Simulation summary

formula; symmetry; system; method; remark; result
silicon; -; Se_Si-Au_Si, charge 0, spin 1/2, about Cs symmetry, nucleus: Si with 4 Si at 2.36 to 2.37 Å, 3.79 Å from the atom with the most spin, mean of 2 alike; PBEsol on HSE06 geometries; "not a gapped ground state in this method; sensitive to the k-mesh; the isotropic part lacks core polarization"; "isotropic ²⁹Si hyperfine parameter A_iso -16.4 MHz; anisotropic ²⁹Si hyperfine constant b (A∥ = a + 2b) -3.04 MHz"
single Zn adatom on clean ZrN(100); -; without surface reaction; PBEsol; the same calculation in r2SCAN+rVV10 missed its lab check; adatom binding energy Eb, free-atom reference (positive = bound) 0.70 eV
aqueous conversion of [Y(C2H3O2)2(H2O)5]⁺ (tricapped trigonal prismatic, singlet, ligand bound by 4 carboxyl O) to [Y(C2H3O2)2(H2O)6]⁺ (square antiprismatic, singlet, ligand bound by 2 carboxyl O); -; "balanced by liquid water; ligand, in any protonation state: acetate"; ωB97M-V/SMD//B3LYP-D4 with 12 explicit outer waters and a learned potential's vibrations; "not checked against measurements; unsure by about 10 kJ/mol"; standard Gibbs free energy change at 25 °C 16.0 kJ/mol
amorphous InGaZnO4 of low density (5.24 g/cm³); -; "O atom (bonded to 2 Ga and 1 Zn; 3.87 Å from the defect) at an O vacancy with one H 4.2 Å away (charge -1; as H on metal; the missing O was bonded to 2 In and 1 Zn; the metals nearest to the vacant site are In at 1.6 Å, In at 1.8 Å, Zn at 2.2 Å, Zn at 2.6 Å and In at 3.4 Å)"; LAK on r2SCAN geometries; "such values missed their lab check; a learned potential made the glass; metals trap two of the electrons, and in HSE06 such forms are almost never as stable as charge +1; the sign means little, as η is near 1"; ¹⁷O quadrupole coupling C_Q (eQV_zz/h) -3.68 MHz
short-circuited W(110)/Pca2_1-HfO2(001)/W(110) heterostructure; -; 8 cation planes thick, bcc W strained to fit the film, abrupt single-domain model, polarization counted from cubic fluorite, with 1/2 O added and 1/2 H added for each outermost cation at its top interface, polarized away from the top interface, at the interface that the polarization points away from; r2SCAN+rVV10; not checked against measurements; "out-of-plane separation Δz between the film's outermost cations and the electrode's terminating plane 3.02 Å; intralayer buckling of the electrode's 1st layer 0.35 Å; Bader charge per unit area of the electrode half nearer the interface 8.10 e/nm²; mean Bader charge q_Bader of the film's outermost H -0.48 e; mean Bader charge q_Bader of the film's outermost O -1.22 e; greatest out-of-plane protrusion of the film's H atoms past its interfacial cation layer 1.69 Å"
the reaction (CH3)3CNH2* → CH3C(CH2)(CH3)NH2* + H* on Ir(111) precovered with 7.8 NH per nm²; -; 1.03 nm² cell; rev-vdW-DF2; "the layer has a lower arrangement that the search missed; the barrier may be too high, as the path starts above the reactants' lowest state; the layer rearranges into a higher form than its reference, and a lower one may exist"; "d(C–H) at the transition state for the bond being cleaved 1.57 Å; absolute value of the transition-state imaginary frequency, frozen slab 903 cm^-1; net Bader charge of the adsorbate at the transition state -0.08 e; ZPE(TS) − ZPE(reactant state) -0.16 eV"
molybdenum monocarbide; P-6m2; Sn diffusion via vacancies, substituting for Mo, as a complex with a vacant Mo site; r²SCAN; "not checked against measurements; activation energies built on it missed their lab check"; "activation energy for migration within the (001) plane 3.57 eV; upper bound on the 3D migration barrier 3.79 eV; highest saddle-point energy for solute jumps, relative to the most stable solute–vacancy pair 1.54 eV"
otherwise bare Si0.5Ge0.5(001)-2×1 surface, biaxially strained by −2.0% to match the in-plane lattice of Si; -; "reaction SbH* → Sb* + H* (decomposition of an adsorbed fragment; the group's H moves to a surface Si atom that is two bonds from its site) bridging the two atoms of one dimer (Si and Si), slab model with a 2.36 nm² lateral cell"; HSE06-D3(BJ)//r2SCAN+rVV10; "r2SCAN+rVV10 missed its lab check on barriers; one random arrangement of the alloy"; "activation energy Ea 0.49 eV; energy barrier of the reverse step 0.61 eV"
H-passivated diamond(111), one H on each top C atom; -; etch step (*C)3CH + HCl(g) → (*C)3CCl + H2(g) (HCl replacing H), simulation box with 0.88 nm² in-plane area; r2SCAN+rVV10; not checked against measurements; "binding energy of the reactant to the surface (negative if bound) -0.15 eV; reaction energy from separated reactants to separated products 0.60 eV; energy change on forming the adsorbed products from the separated reactants 0.55 eV; energy required to desorb the volatile reaction product 0.05 eV"
gas-phase dissociation WO(NMe2)⁺ → WO + NMe2⁺ (rearranged); -; -; ωB97M-V//ωB97X-D3(BJ); "not checked against measurements; a ground state's spin is unsure; spin-contaminated"; E_diss at 0 K 1.99 eV
Se-site Ta in free-standing 2H-WSe2 single layer; -; -; dielectric-dependent range-separated hybrid r2SCAN; -; "most positive stable charge state 1 e; most negative stable charge state -1 e"
zinc(II) oxide; -; V_O-Ag_Zn, μ_tot(q = 0) = 1 μB, μ_tot(q = -1) = 0 μB; DD-r2SCAN; "one charge is never the lowest (negative U); such barriers missed their lab check, and real ones can be far lower"; "classical barrier to electron trapping by the defect in charge state 0, from configuration-coordinate curves 0.04 eV; Eb (Marcus), electron capture, q = 0 0.04 eV; classical activation energy for hole capture at charge -1, from the CC diagram 0.73 eV; Marcus hole-capture barrier, q = -1 0.47 eV"
gaseous BeBr; -; name: beryllium monobromide; binary-encounter-Bethe (BEB) theory on G0W0 levels//ωB97X-D3(BJ); not checked against measurements; "total cross section for ionization by electron impact at 70 eV 6.41 Å²; total cross section for ionization by electron impact at 100 eV 5.87 Å²; total cross section for ionization by electron impact at 200 eV 4.28 Å²; total cross section for ionization by electron impact at 500 eV 2.36 Å²; total cross section for ionization by electron impact at 1000 eV 1.39 Å²"
copper iodide; F-43m; tensile axis ∥ [110], all other σij = 0; r²SCAN; past the first instability in r2SCAN; minimum eigenvalue of the acoustic tensor at 17.5% tensile strain 1.9 GPa
amorphous indium zinc oxide with an atomic In:Zn ratio of 1:3; -; "Zn atom (bonded to 4 O; 2.08 Å from the defect) at an O vacancy (charge +2; the missing O was bonded to 1 In and 3 Zn; nearest metals Zn at 2.1 Å, Zn at 2.1 Å, In at 2.5 Å, Zn at 2.8 Å and In at 3.3 Å)"; r²SCAN; "such values missed their lab check; a learned potential made the glass"; "⁶⁷Zn quadrupole coupling constant (C_Q) -20.7 MHz; ηQ 0.66"
pristine Ta(110); -; ordered monolayer of the carboxylic acid C7H6O2 (R-COOH → RCOO* + ½ H2, R = phenyl), packing density 5.21 molecules/nm², 2 per supercell; optB88-vdW on rev-vdW-DF2 geometries; "this kind of calculation missed its lab check; such changes were mostly too negative; noisy by about 0.05 eV; a carboxylate has bent over, and binds through its carbon too"; ΔΦ -1.21 eV